We ran PBEsol on monoclinic Au-Ag-Zn compound AuAg6Zn2 in C2/m and found that its volume per atom is 16.1 Å³/atom.
When substitutional Mo on the Ta site (MoTa) in monoclinic Ca2Ta2O7 (calcium pyrotantalate) in C2/m (1 in every 6 substituted) is calculated with HLE17, the net μ_spin per cell is 1 μB and the maximum local spin moment is 0.846 μB.
When substitutional Pt on the Pd site (PtPd) in trigonal titanium palladium telluride (TiPdTe4) in P-3m1 (1 in every 4 substituted) is calculated with HSE06 (remark: doubtful: it includes the strain energy of another functional's geometry), the substitutional energy is -0.42 eV.
We ran PET-OMat-S (machine-learned potential) on a neutral vacant Ni site (VNi) (site 4 of 4) in tetragonal Hf-Ni-Al compound Hf2Ni9Al in P4/mmm (48 atoms per supercell, pure elements as reference) and found that its E_form is 1.68 eV.